First-principles data

Crystal & Theory & Energy change ΔE of the diffusion jump [eV] & Migration barrier [eV] \\
\hline
S migration from O via Si⁴⁺ to S substituting for O in amorphous SiO2 (model E, site 31, Si–O–Si angles 120° and 120°) & PET-MAD (a learned potential) & -0.873 & 1.35 \\
Sb diffusion step at the model B Si(001)–SiO2 boundary (pathway Si3+–Si3+–O, entry 2, r(Si–Si) = 2.26 Å, θ(Si–O–Si) = 125°) & PET-MAD (a learned potential) & 0.998 & 1.27 \\
Si⁴⁺–O–Si⁴⁺ diffusion path of platinum across site 19 (Si–O–Si = 132°) in a-SiO2 structure A & PET-MAD (a learned potential) & -0.206 & 0.191 \\
Si⁰→Si¹⁺→O hop of carbon at the (110)-oriented Si/SiO2 interface (structural model A, entry no. 55, Si–Si = 2.30 Å, Si–O–Si = 148°) with -8.0% applied strain & PET-MAD (a learned potential) & 3.65 & 3.67 \\